monoclinic Tl2MoCl2F4 [C2/m] | r2SCAN+U | m_e* along b 7.0 m_e
AgInAl4Se8 [C2] | r2SCAN+rVV10 | conduction-band effective mass at 5° from the c axis 0.19 m_e | electron effective mass at 5° from the normal to the bc plane 0.23 m_e | m_e* along b 0.36 m_e
tetragonal KNaCmNbO5 [P4/nmm] | r2SCAN meta-GGA | in-plane electron effective mass m*_ab 0.89 m_e | m_e* along c 1.6 m_e
monoclinic K3Tb2YO6 [C2/m] | r2SCAN meta-GGA | m_e* at 6° from the ab-plane normal 0.68 m_e | effective electron mass m*_e (⊥ to that direction) 0.69 m_e